Calculated properties

P at a subsurface interstitial site of Mo(110), 1.8 P atoms/nm², most stable site 2.15 to 4.3 Å deep by r2SCAN+rVV10 on rescaled rev-vdW-DF2 geometries (remark: the same calculation in rev-vdW-DF2 missed its lab check on pure metals; in this small cell a structure with slid planes lies lower) => E_abs = E(host + P) − E(host) − [E(PH₃, gas) − 3/2 E(H₂, gas)] 4.12 eV, ΔE relative to on-surface P 6.66 eV
subsurface interstitial O under the stepped Ir(211) surface, 1.4 O atoms/nm², most stable site 2.15 to 4.3 Å deep by rev-vdW-DF2 (remark: this method missed its lab check on pure metals) => reaction energy for H₂O(g) → O(absorbed) + H₂(g) (negative if exothermic) 4.42 eV, ΔE relative to on-surface O 4.65 eV